DFT results

[r²SCAN+rVV10] Fm-3m KF(100) on Fm-3m PbTe(100): work of separation W_sep = 0.264 J/m2, shortest film–substrate distance = 2.54 angstrom, interface dipole (ID) = -1.40 eV
[HSE06 + spin-orbit coupling] junction between In0.625Ga0.375As0.6875P0.3125 and In0.5Al0.5As0.375P0.625, strained to In0.5Al0.5As0.375P0.625 (001): valence-band edge of the first layer above that of the second layer = 0.497 eV, calculated energy gap of the first layer = 0.893 eV
[PBEsol] Ti3P in Pnma, (001) surface: specific surface energy = 2.36 J/m2
[r2SCAN] Ti3OsB4 in Pmmm: calculated energy band gap = 0.00 eV
[r²SCAN+rVV10] Ag(100) [Fm-3m]/MoP(10-10) [P-6m2] interface: work of separation W_sep = 1.85 J/m2, shortest film–substrate distance = 2.40 angstrom, contact potential across the interface = -1.05 eV
[r²SCAN+rVV10] ZnF2(100) [P4_2/mnm]/SnO2(110) [P4_2/mnm] interface, fit 4: work of separation W_sep = 1.54 J/m2, shortest film–substrate distance = 1.90 angstrom, interface dipole (ID) = 0.0721 eV
[r2SCAN] Zr3Re3OsBe2 in P4_322: film strain on (001) diamond for the best lattice match with symmetry preserved = 1.8 %, smallest supercell area lattice-matched to diamond(001) within 2% = 25 Å², misfit strain for the best simple symmetry-preserving match to diamond(001) = 1.8 %, ε_misfit (best simple match on diamond(001)) = 1.8 %
[r²SCAN+rVV10] AlGaN2(010) [Pmc2_1] [wurtzite (10-10)]/Nb2O5(001) [C2/c] interface, fit 2: work of separation W_sep = 0.761 J/m2, shortest film–substrate distance = 1.86 angstrom, interface dipole (ID) = -0.691 eV